Compound & Space group & Method & Remark & Distance to the convex hull [meV atom⁻¹] & Calculated density [g cm⁻³] & Formation energy per atom including spin-orbit coupling [eV/atom] \\
\hline
DyLa$_{2}$Cs$_{3}$Te$_{6}$ & C2/m, #12 & r2SCAN+rVV10 & 4f levels left out & 5 & 5.36 & -1.710 \\